[DFT (r2SCAN)] HfPtCuIn [F-43m]: a-axis lattice constant = 6.475 Å